Calculated properties

CsRb3Au4 intermetallic in R-3m, #166, (11-20) surface, 11.5-Å-thick slab | HISS (remark: doubtful: it includes the strain energy of another functional's geometry) | surface formation energy: 0.15 J/m^2
Nb8V2Mo intermetallic in C2/m, #12, (110) surface, 8.7-Å-thick slab | HSE03 (remark: doubtful: it includes the strain energy of another functional's geometry) | surface formation energy: 2.57 J/m^2
RhPt4 intermetallic in R-3m, #166, (10-11) surface, 4.8-Å-thick slab | HSE06 hybrid DFT (remark: doubtful: it includes the strain energy of another functional's geometry) | surface formation energy: 1.96 J/m^2
Cu2SiSeTe2(010) surface in Cmc21, #36, 10.5-Å-thick slab | WC (remark: doubtful: it includes the strain energy of another functional's geometry) | surface formation energy: 0.19 J/m^2
LaCu2InO4 (lanthanum copper indium oxide) in P-3m1, #164, (11-20) surface, 3.6-Å-thick slab | r2SCAN meta-GGA | surface formation energy: 0.56 J/m^2
Sr3Mg2 intermetallic in P4/mmm, #123, (110) surface, 11.8-Å-thick slab | MS-PBEl (remark: doubtful: it includes the strain energy of another functional's geometry) | surface formation energy: 0.43 J/m^2
AgSbSe(010) surface in Pnma, #62, 4.3-Å-thick slab | PET-OMAD-S+D3(BJ) (machine-learned potential) | surface formation energy: 0.55 J/m^2
WCr2 intermetallic in I4/mmm, #139, (001) surface, 13.2-Å-thick slab | SCAN+rVV10 (remark: doubtful: it includes the strain energy of another functional's geometry) | surface formation energy: 3.14 J/m^2
Zr2Ir6B (zirconium iridium boride) in Fm-3m, #225, (111) surface, 18.6-Å-thick slab | rev-vdW-DF2 (remark: doubtful: it includes the strain energy of another functional's geometry) | surface formation energy: 2.77 J/m^2
ScPtGa in Pnma, (010) surface, 6.5 Å film | PET-MAD-S 1.6 (machine-learned potential) | surface formation energy: 1.73 J/m^2
InGa3AlSb5 (indium gallium aluminum antimonide) in Cm, #8, (010) surface, 6.6-Å-thick slab | PET-OMat-S (machine-learned potential) | surface formation energy: 0.45 J/m^2
Mg2Ag3In intermetallic in P-3m1, #164, (10-10) surface, 4.1-Å-thick slab | PET-OMAD-S (machine-learned potential) | surface formation energy: 1.01 J/m^2
BaVSn2F8 in P-1, (010) surface, 11.0 Å film | r2SCAN meta-GGA | surface formation energy: 0.14 J/m^2
K2CdSiTe4(100) surface in I-42m, #121, 12.7-Å-thick slab | HSE06 hybrid DFT | surface formation energy: 0.16 J/m^2
MoRu2Ni in Imm2, (100) surface, 4.1 Å film | r2SCAN meta-GGA | surface formation energy: 2.79 J/m^2
IrRhCo2 intermetallic in I-4m2, #119, (100) surface, 5.4-Å-thick slab | HSE06 hybrid DFT (remark: doubtful: it includes the strain energy of another functional's geometry) | surface formation energy: 1.93 J/m^2
SrCuZn3 intermetallic in Cmcm, #63, (100) surface, 9.0-Å-thick slab | PET-OMat-S (machine-learned potential) | surface formation energy: 0.65 J/m^2
Co3Ga2Al2 intermetallic in R-3m, #166, (0001) surface, 12.8-Å-thick slab | DFT-LDA (remark: doubtful: it includes the strain energy of another functional's geometry) | surface formation energy: 1.70 J/m^2
RhPd2In6 intermetallic in P-3m1, #164, (10-10) surface, 7.8-Å-thick slab | HSE06 hybrid DFT (remark: doubtful: it includes the strain energy of another functional's geometry) | surface formation energy: 0.99 J/m^2
SrPdSi (strontium palladium silicide) in P213, #198, (001) surface, 6.5-Å-thick slab | PET-OMat-S (machine-learned potential) | surface formation energy: 0.85 J/m^2
LaCo4B4 (lanthanum cobalt boride) in P42/n, #86, (001) surface, 3.8-Å-thick slab | MACE-MPA-0 (machine-learned potential) (remark: doubtful) | surface formation energy: 2.24 J/m^2
PtPd3Bi8 intermetallic in R-3, #148, (0001) surface, 7.8-Å-thick slab | r2SCAN meta-GGA | surface formation energy: 0.73 J/m^2
CaPt2GaSi in P4/nmm, (100) surface, 8.3 Å film | TM (remark: doubtful: it includes the strain energy of another functional's geometry) | surface formation energy: 1.30 J/m^2
Mg3Y3CuSi2 (magnesium yttrium copper silicide) in P-62m, #189, (10-10) surface, 6.2-Å-thick slab | DFT (PBEsol) | surface formation energy: 1.44 J/m^2
HfZr3NbN5 (hafnium zirconium niobium nitride) in I4mm, #107, (110) surface, 9.0-Å-thick slab | PET-OMAD-S (machine-learned potential) (remark: doubtful: the cells may differ in a second way, such as a distortion that only some of them made, so their differences needn't come from the stated change) | surface formation energy: 1.30 J/m^2
ScBiO4 in P2/c, (001) surface, 10.6 Å film | DFT (PBEsol) | surface formation energy: 1.28 J/m^2
Ti2InN MAX phase(10-10) surface, 5.3-Å-thick slab | SevenNet-l3i5 (machine-learned potential) | surface formation energy: 1.54 J/m^2
InGaP2 (indium gallium phosphide) in Pmc21, #26, (110) surface, 10.3-Å-thick slab | PET-MAD-S 1.6 (machine-learned potential) | surface formation energy: 0.67 J/m^2
Sc4HfAl2 intermetallic in R-3m, #166, (10-11) surface, 8.2-Å-thick slab | DFT-LDA (remark: doubtful: it includes the strain energy of another functional's geometry) | surface formation energy: 1.66 J/m^2
Ba2Zn2PAsO(010) surface in Cm, #8, 10.1-Å-thick slab | SevenNet-l3i5 (machine-learned potential) | surface formation energy: 0.55 J/m^2
BaNi2Ga2 intermetallic in I4/mmm, #139, (100) surface, 8.3-Å-thick slab | HSEsol (remark: doubtful: it includes the strain energy of another functional's geometry) | surface formation energy: 0.98 J/m^2
Pd5Zn4Al intermetallic in P4/mmm, #123, (110) surface, 8.8-Å-thick slab | r2SCAN+SOC (remark: doubtful: it includes the strain energy of another functional's geometry) | surface formation energy: 1.30 J/m^2